Calculated properties

Calculations on an ordered monolayer of the carboxylic acid C5H10O2 (R-COOH → RCOO* + H*, R = butyl, H* on a surface anion) on adsorbate-free α-Al2O3(0001) (3.41 molecules per square nanometre, with 2 in the computational cell) with r2SCAN+rVV10 on rev-vdW-DF2 geometries (remark: not checked against measurements; a surface atom has sunk, which raises the work function, and another form may be as low) yield an energy change per molecule on reaction of the gas with the uncoated surface (negative if energy is released) of -2.64 eV.
Calculations on an ordered monolayer of the sulfonic acid C12H26O3S (R-SO3H → RSO3* + ½ H2, R = dodecyl) on clean Cu(100) (3.94 molecules per square nanometre, with 1 in the computational cell) with rev-vdW-DF2 (remark: not checked against measurements) yield an energy change per molecule on reaction of the gas with the uncoated surface (negative if energy is released) of -2.25 eV, a ΔE_rxn per unit area (vs uncoated surface + gas, negative if exothermic) of -8.9 eV/nm² and a work function of the bare surface of 4.82 eV.
With BEEF-vdW on rev-vdW-DF2 geometries, we obtain for an ordered monolayer of the thiol C4H10S (R-SH → RS* + H*, R = butyl, H* on a surface anion) on bare wurtzite ZnO(10-10) (3.98 molecules per square nanometre, with 2 in the computational cell) (remark: not checked against measurements) an energy change per molecule on reaction of the gas with the uncoated surface (negative if energy is released) of -1.85 eV.
Calculations on an ordered monolayer of the thiol C10H5F17S (R-SH → RS* + ½ H2, R = 1H,1H,2H,2H-perfluorodecyl) on clean Mo(110) (2.38 molecules per square nanometre, with 1 in the computational cell) with r2SCAN+rVV10 on rev-vdW-DF2 geometries (remark: not checked against measurements) yield an energy change per molecule on reaction of the gas with the uncoated surface (negative if energy is released) of -3.48 eV and a work function of the bare surface of 4.76 eV.
With r2SCAN+rVV10 on rev-vdW-DF2 geometries, we obtain for an ordered monolayer of the carboxylic acid C13H10O2 (R-COOH → RCOO* + H*, R = biphenyl-4-yl, H* on a surface anion) on bare (111) surface of Cu2O (3.23 molecules per square nanometre, with 1 in the computational cell) (remark: not checked against measurements; a non-stoichiometric surface may be more stable; protons moved, so the layer isn't quite the equation's product; includes a rearrangement of the surface) an energy change per molecule on reaction of the gas with the uncoated surface (negative if energy is released) of -2.30 eV.
Calculations on an ordered monolayer of the amine C6H7N (R-NH2 → RNH2*, R = phenyl) on clean Co(0001) (4.76 molecules per square nanometre, with 2 in the computational cell) with r2SCAN+rVV10 on rev-vdW-DF2 geometries (remark: not checked against measurements) yield an energy change per molecule on reaction of the gas with the uncoated surface (negative if energy is released) of -0.83 eV and a work function of the bare surface of 5.14 eV.
With optB88-vdW on rev-vdW-DF2 geometries, we obtain for an ordered monolayer of the sulfonic acid C18H38O3S (R-SO3H → RSO3* + H*, R = octadecyl, H* on a surface anion) on adsorbate-free monoclinic HfO2(-111) surface (2.29 molecules per square nanometre, with 1 in the computational cell) (remark: not checked against measurements) an energy change per molecule on reaction of the gas with the uncoated surface (negative if energy is released) of -5.33 eV.
Calculations on an ordered monolayer of the phosphonic acid C18H39O3P (R-PO(OH)2 → RPO3H* + ½ H2, R = octadecyl) on clean Ta(110) (3.72 molecules per square nanometre, with 2 in the computational cell) with r2SCAN+rVV10 on rev-vdW-DF2 geometries (remark: not checked against measurements) yield an energy change per molecule on reaction of the gas with the uncoated surface (negative if energy is released) of -4.91 eV and a work function of the bare surface of 5.00 eV.
With r2SCAN+rVV10 on rev-vdW-DF2 geometries, we obtain for an ordered monolayer of the thiol C12H23F3S (R-SH → RS* + ½ H2, R = 12,12,12-trifluorododecyl) on clean Ru(0001) (3.97 molecules per square nanometre, with 1 in the computational cell) (remark: not checked against measurements) an energy change per molecule on reaction of the gas with the uncoated surface (negative if energy is released) of -3.31 eV and a work function of the bare surface of 5.17 eV.
Calculations on an ordered monolayer of the phosphonic acid C10H6F17O3P (R-PO(OH)2 → RPO3* + H2, R = 1H,1H,2H,2H-perfluorodecyl) on bare (100) surface of TiN (2.8 molecules per square nanometre, with 1 in the computational cell) with optB88-vdW on rev-vdW-DF2 geometries (remark: not checked against measurements) yield an energy change per molecule on reaction of the gas with the uncoated surface (negative if energy is released) of -4.47 eV.
With optB88-vdW on rev-vdW-DF2 geometries, we obtain for an ordered monolayer of the phosphonic acid C8H19O3P (R-PO(OH)2 → RPO3H* + H*, R = octyl, H* on a surface anion) on adsorbate-free monoclinic WO3(001) surface (1.84 molecules per square nanometre, with 1 in the computational cell) (remark: not checked against measurements; protons moved, so the layer isn't quite the equation's product) an energy change per molecule on reaction of the gas with the uncoated surface (negative if energy is released) of -2.91 eV.
Calculations on an ordered monolayer of the thiol C6H6S (R-SH → RS* + H*, R = phenyl, H* on a surface anion) on adsorbate-free monoclinic ZrO2(-111) surface (4.51 molecules per square nanometre, with 2 in the computational cell) with r2SCAN+rVV10 on rev-vdW-DF2 geometries (remark: not checked against measurements; protons moved, so the layer isn't quite the equation's product) yield an energy change per molecule on reaction of the gas with the uncoated surface (negative if energy is released) of -1.44 eV.
Calculations on an ordered monolayer of the phosphonic acid C8H19O3P (R-PO(OH)2 → RPO3* + H2, R = octyl) on clean W(110) (4.04 molecules per square nanometre, with 2 in the computational cell) with rev-vdW-DF2 (remark: not checked against measurements) yield an energy change per molecule on reaction of the gas with the uncoated surface (negative if energy is released) of -3.93 eV, a ΔE_rxn per unit area (vs uncoated surface + gas, negative if exothermic) of -15.9 eV/nm² and a work function of the bare surface of 5.07 eV.
Calculations on an ordered monolayer of the aminosilane C16H37NSi (O-H* + R-SiMe2(NMe2) → O-SiMe2R* + HNMe2, R = dodecyl) on α-quartz SiO2(0001) with 9.7 geminal silanols per nm² (2.44 molecules per nm², 2 per cell) with r2SCAN+rVV10 on rev-vdW-DF2 geometries (remark: not checked against measurements) yield an energy change per molecule on reaction of the gas with the uncoated surface (negative if energy is released) of -1.32 eV.
With optB88-vdW on rev-vdW-DF2 geometries, we obtain for an ordered monolayer of the thiol C6H6S (R-SH → RS* + H*, R = phenyl, H* on a surface anion) on bare anatase TiO2(101) (5.17 molecules per nm², 2 per cell) (remark: not checked against measurements) an energy change per molecule on reaction of the gas with the uncoated surface (negative if energy is released) of -0.84 eV.
With BEEF-vdW on rev-vdW-DF2 geometries, we obtain for an ordered monolayer of the phosphonic acid C6H7O3P (R-PO(OH)2 → RPO3H* + ½ H2, R = phenyl) on clean Au(111) (3.92 molecules per square nanometre, with 2 in the computational cell) (remark: not checked against measurements; without the herringbone reconstruction) an energy change per molecule on reaction of the gas with the uncoated surface (negative if energy is released) of -0.19 eV and a work function of the bare surface of 5.39 eV.